{"compound": "HfZrO4", "space_group": "Pc", "system": "Al on Zr's site next to Si on Hf's site, polar orthorhombic phase, Hf and Zr in alternate (001) planes, charge -1, atom: O with 1 Si at 1.77 Å, 1 Zr at 2.10 Å and 1 Hf at 2.26 Å, 1.8 Å from the defect", "method": "r2SCAN", "Bader charge of O (ground state) [e]": -1.42, "change in the Bader charge of O (from the perfect crystal) [e]": -0.08}
{"compound": "gas-phase reaction Hf(NMe2)3(NEt2) → Hf(NMe2)3 + NEt2", "method": "a collision-limit estimate on PBE0-D3(BJ)", "remark": "not checked against measurements", "log10 of an upper bound on the high-pressure rate constant in s⁻¹ (200 °C)": -21.2, "log10 of an upper bound on the high-pressure rate constant in s⁻¹ (300 °C)": -14.0, "log10 of an upper bound on the high-pressure rate constant in s⁻¹ (400 °C)": -9.0}
{"compound": "Co(CH₃N(CH₂)CH₂CH₂N(CH₃)CH₃)/CoAl(110) (Al/Co termination)", "method": "optB88-vdW//rev-vdW-DF2", "remark": "the same calculation in rev-vdW-DF2 missed its lab check", "formation energy (against Co(s), CH4(g), NH3(g) and H2(g)) [eV]": 5.14}
{"compound": "amorphous oxide with a metal composition of In:Ga:Zn = 4:2:3", "system": "Zn atom (bonded to 4 O; 2.54 Å from the defect) at interstitial H (charge -1; as a hydroxyl; nearest metals In at 2.3 Å, Zn at 2.5 Å, In at 2.6 Å, Zn at 2.8 Å and In at 2.9 Å)", "method": "HSE06 on r²SCAN geometries", "remark": "such values missed their lab check; a learned potential made the glass; metals trap two of the electrons, and in HSE06 such forms are almost never as stable as charge +1; includes a lasting rearrangement of the glass", "quadrupole coupling C_Q of ⁶⁷Zn [MHz]": 14.5}
{"compound": "gas-phase reaction MoCl2(OiPr)3 → MoCl(OiPr)3 + Cl", "method": "a collision-limit estimate on ωB97M(2)//PBE0-D3(BJ)", "remark": "not checked against measurements", "log10 of an upper bound on the high-pressure rate constant in s⁻¹ (200 °C)": -16.0, "log10 of an upper bound on the high-pressure rate constant in s⁻¹ (300 °C)": -10.3, "log10 of an upper bound on the high-pressure rate constant in s⁻¹ (400 °C)": -6.3}
{"compound": "Cu₂O(100) with 5.6 bridging OH/nm² (model of native copper oxide)", "system": "reaction OH* + BuSH → SBu* + H2O (BuSH = butanethiol), slab cell with a surface area of 1.43 nm²", "method": "optB88-vdW//r²SCAN+rVV10", "remark": "r2SCAN+rVV10 missed its lab check on barriers", "activation barrier (from the adsorbed state) [eV]": 0.61, "transition-state energy (relative to the separated reactants) [eV]": -0.22}
{"compound": "aqueous-phase Si–C scission by OH⁻ in the Si(OH)₃-CH₂SiH₃ cluster model of SiC or SiCO", "system": "associative pathway, 3 additional explicit waters, etchant concentration 1 mol/L", "method": "ωB97M-V/SMD//B3LYP-D4", "remark": "this method missed its lab check; the change with temperature is unreliable", "Gibbs energy barrier at 80 °C (largest rise from the reactants or any minimum reached first) [kJ/mol]": 100.6, "log10 of the Eyring rate per bond in s⁻¹ (80 °C, 1 mol/L of etchant)": -2.0}
{"compound": "thermal ALD of NiSi₂ on Si-terminated NiSi₂(111) using Ni(CH₂CHCH₂)₂ and then Si₃H₈", "system": "doses: 10 Pa for 2 s then 100 Pa for 10 s, with 5 s purges", "method": "a mean-field microkinetic model on optB88-vdW//rev-vdW-DF2 (worse than guessing on published processes)", "remark": "this model missed its lab check; growth from the precursor alone may be false; the model has no sink for the precursor's carbon, so any that stays limits growth; no sign that the precursor is stable; saturation is unsure, as dense layers rebuild the surface; a dose's limit may be the assumed depth at some temperatures", "highest temperature of the ALD window (scanned from 50 to 400 °C) [°C]": 150}
{"compound": "(Zn, Si)-codoped w-AlN with Zn on 16.7% and Si on 16.7% of cation sites", "system": "(0001) film, -3% biaxial strain, one Al₃₂Zn₈Si₈N₄₈ SQS", "method": "PBEsol", "remark": "the same calculation in r2SCAN+rVV10 missed its lab check", "electromechanical coupling kt² [%]": 1.6}
{"compound": "reaction CF₃CHF(g) + e⁻ → C₂HF₃⁺(g) + F(g) + 2e⁻", "system": "parent molecule: 1,2,2,2-tetrafluoroethyl radical", "method": "B2GP-PLYP-D3(BJ)//ωB97X-D3(BJ)", "remark": "not checked against measurements", "thermochemical threshold energy at 0 K [eV]": 12.76}
{"compound": "Cu substituting for Ni at the (110) twin boundary in MnP-type NiSi", "system": "1.47 solute atoms per nm²", "method": "PBEsol", "remark": "not checked against measurements", "segregation energy from the same sort of site in bulk NiSi (negative if bound) (most stable site) [eV]": -0.25}
{"compound": "elementary step SiH₃SiH₂SiH₂* → SiH₂SiH₂* + SiH₃* on CoSi(100) with mixed Co/Si termination", "method": "harmonic transition-state theory on rev-vdW-DF2", "remark": "this method missed its lab check on barriers", "log10 of the backward rate constant in s⁻¹ (300 °C, per site at unit coverages)": 9.7}
{"compound": "gas-phase reaction Ir(EtCp)(cod) → IrH(cod) + cyclo[C(CHCH3)CHCHCHCH]", "system": "cod: 1,5-cyclooctadiene", "method": "CCSD(T)//PBE0-D3(BJ)", "remark": "not checked against measurements", "reaction enthalpy at 298 K [kJ/mol]": 350.8}
{"compound": "bare Ru(0001)", "system": "reaction TaCl5 → TaCl4* + Cl* (dissociative adsorption), 1.01 nm² cell", "method": "rev-vdW-DF2//r²SCAN+rVV10", "remark": "not checked against measurements", "adsorption energy before reaction (negative if bound) [eV]": -3.48, "reaction energy (from the separated reactants to the product) [eV]": -3.39, "reaction energy (from the separated reactants to the product, at the best site found) [eV]": -4.12}
{"compound": "α-quartz SiO2", "space_group": "P3221", "system": "Cd on Si's site", "method": "r²SCAN with HSE06 band edges + a polaron self-interaction correction", "remark": "an unsure finite-size correction; such peaks were too low in GaN", "emission peak if radiative (electron capture at charge -1) [eV]": 1.97}
{"compound": "HF₂⁻-mediated Si–N bond breaking in the Si(NH₂)₂F-NHSiH₃ cluster model of silicon nitride in water", "system": "associative pathway, 4 additional explicit waters, etchant concentration 1 mol/L", "method": "PBE0-D3(BJ)/SMD//B3LYP-D4", "remark": "this method missed its lab check; probably overstates the barrier, as another protonated group would leave first; another path, with a much lower barrier, may be taken instead; ωB97M-V's Si-N barriers are far below those from measured etch rates", "Gibbs energy barrier at 25 °C (largest rise from the reactants or any minimum reached first) [kJ/mol]": 54.1, "log10 of the Eyring rate per bond in s⁻¹ (25 °C, 1 mol/L of etchant)": 3.3}